Simulation summary

When CH3C(C)CH adsorbed on Ru(0001) precovered with 3.9 N per nm² (1.02 nm² cell) is calculated with RPBE//rev-vdW-DF2 (remark: the same calculation in rev-vdW-DF2 missed its lab check on clean surfaces; the layer rearranges into a higher form than its reference, and a lower one may exist; the search may have missed a lower arrangement of the layer), the formation energy ΔE_f with respect to gaseous CH4 and H2 is 5.01 eV and the change in E_ads with respect to the pristine surface (positive = less strongly bound) is 0.71 eV.
When C2 adsorbed on Mo(110) precovered with 14.3 O per nm² (1.12 nm² cell) is calculated with RPBE//rev-vdW-DF2 (remark: the same calculation in rev-vdW-DF2 missed its lab check on clean surfaces; the surface itself rearranges; the layer rearranges into a higher form than its reference, and a lower one may exist; an adsorbed atom has sunk below the surface; the search may have missed a lower arrangement of the layer), the formation energy ΔE_f with respect to gaseous CH4 and H2 is 5.44 eV and the change in E_ads with respect to the pristine surface (positive = less strongly bound) is 3.23 eV.